DFT results

Within HSE06-D3(BJ)//r2SCAN+rVV10, the etch step (*N)2(*NH)Si(OH) + H2O(g) + NH3(g) → (*N)2Si(OH)2···*NH2 + NH3(g) (H2O adding across the Si-N back bond (to *NH), with NH3 as the proton's relay) on β-Si3N4(0001) with 6.0 NH2 and 6.0 NH per nm² (1.50 nm² cell) is found to have a calculated Eg of the thin slab before reaction, surface states included of 4.39 eV, a pre-reaction highest occupied energy level of the slab with respect to vacuum of -5.08 eV, a vacuum-aligned LUMO level of the starting slab of -0.69 eV, a calculated gap between the highest occupied and lowest unoccupied levels of the thin slab, surface states included, after the step and loss of any gaseous product of 4.30 eV, a vacuum-referenced energy of the slab's highest occupied state after reaction and desorption of any volatile product of -4.99 eV and a lowest unoccupied eigenvalue of the reacted slab, referenced to the vacuum level, with no gas-phase products present of -0.69 eV.
Within HSE06-D3(BJ)//r2SCAN+rVV10, the etch step (*Si)3SiBr + HF(g) → (*Si)2SiBrF + *SiH (HF breaking the Si-Si back bond) on Si(111), with one Br on each top Si atom (1.15 nm² cell) (remark: its k-points omit Γ, so the gap may be too wide; other bonds change too; the product probably lies well above its usual form) is found to have a calculated band gap of the thin slab with adsorbed products, including surface states of 1.88 eV.
The reaction O-Si(SiCl3)Cl2* + H2O → O-SiCl2(OH)* + SiHCl3 (co-reactant's ligand exchange; following O-H* + Si2Cl6 → O-Si(SiCl3)Cl2* + HCl; the grafted Si is bonded to one O of the surface; SiCl3 = trichlorosilyl) on α-cristobalite SiO2(101) with 4.9 single silanols per nm² (1.63 nm² cell) was studied in HSE06-D3(BJ)//r2SCAN+rVV10, where its calculated thin-slab Eg including surface states prior to reaction equals 6.80 eV, its vacuum-aligned highest occupied eigenvalue of the initial slab equals -8.32 eV and its E_LUMO − E_vac of the slab before reaction equals -1.52 eV.
The etch step (*NH)2(*O)Si(OH) + H2O(g) → (*NH)2Si(OH)2 + *OH (H2O breaking the Si-O back bond) on a-Si2N2O (1.7 NH2 nm⁻², 3.4 OH nm⁻², 3.4 NH nm⁻²) (at the Si atom initially bonded to two O (1.62, 1.66 Å) and two N (1.70, 1.73 Å), 1.66 Å bond cleaved, 1.18 nm² surface cell) was studied in r2SCAN+rVV10 (remark: its edge-sharing tetrahedra may be unusually reactive; one patch of a glass that a learned potential made; one site of one small amorphous model; the surface is metastable, as it has a lower form), where its calculated band gap of the thin slab with adsorbed products, including surface states equals 4.43 eV.
Within r2SCAN+rVV10, the etch step (*Ge)SiHCl2 + HCl(g) → *GeH + SiHCl3(g) (HCl breaking the last Si-Ge back bond) on H/Ge(111) at a coverage of one H on every top-layer Ge atom (cell area 1.25 nm²) (remark: its k-points omit Γ, so the gap may be too wide) is found to have a calculated Eg of the thin slab before reaction, surface states included of 1.49 eV, a calculated thin-slab energy gap at the reaction saddle point, taking surface states into account of 1.48 eV and a calculated gap between the highest occupied and lowest unoccupied levels of the thin slab, surface states included, after the step and loss of any gaseous product of 1.49 eV.
The etch step (*Ge)(*Si)(*SiH)Ge(OH) + H2O(g) → (*Si)(*SiH)Ge(OH)2 + *GeH (H2O breaking the Ge-Ge back bond) on Si0.5Ge0.5(100)-(2×1), with one H on each dimer atom (at the Ge that starts bonded to O at 1.81, Si at 2.40, Si at 2.47 and Ge at 2.45 Å, whose 2.45 Å bond breaks, 1.22 nm² cell) was studied in HSE06-D3(BJ)//r2SCAN+rVV10 (remark: its k-points omit Γ, so the gap may be too wide; one random arrangement of the alloy), where its calculated Eg of the thin slab before reaction, surface states included equals 2.04 eV, its pre-reaction highest occupied energy level of the slab with respect to vacuum equals -5.28 eV, its vacuum-aligned LUMO level of the starting slab equals -3.24 eV, its calculated thin-slab energy gap at the reaction saddle point, taking surface states into account equals 1.92 eV and its calculated band gap of the thin slab with adsorbed products, including surface states equals 2.17 eV.
Within HSE06-D3(BJ)//r2SCAN+rVV10, the reaction O-H* + Ti(C5Me5)(OMe)3 → O-Ti(C5Me5)(OMe)2* + MeOH (first ligand exchange) on hydroxylated α-Al2O3(0001) (15.3 bridging OH nm⁻²) (cell area 1.37 nm²) (remark: other bonds change too) is found to have a calculated E_gap (thin slab, incl. surface states, after reaction, any gas product removed) of 4.28 eV, an E_HOMO − E_vac of the slab after the reaction step with any gaseous product removed of -5.38 eV and a vacuum-aligned lowest empty level of the slab after reaction and purge of any gaseous product of -1.10 eV.
The etch step *Al + *NH2 + HF(g) → *Al-F + NH3(g) (HF turning NH2 into NH3; once the site has reacted with 1 HF) on AlN(10-10) surface passivated with one fluorine atom on every top-layer aluminum and one hydrogen atom on every top-layer nitrogen (cell area 0.93 nm²) was studied in HSE06-D3(BJ)//r2SCAN+rVV10 (remark: the saddle covers only a later part of the step), where its calculated thin-slab energy gap at the reaction saddle point, taking surface states into account equals 5.46 eV.
The etch step *SbH2 + *SbH → *Sb + SbH3(g) (SbH3 forming from SbH2 and a neighbouring SbH; once the site has reacted with 3 HBr) on bare GaSb(110) (1.58 nm² cell) was studied in HSE06-D3(BJ)//r2SCAN+rVV10 (remark: its k-points omit Γ, so the gap may be too wide; the path doesn't form the gaseous product), where its calculated thin-slab energy gap at the reaction saddle point, taking surface states into account equals 0.71 eV.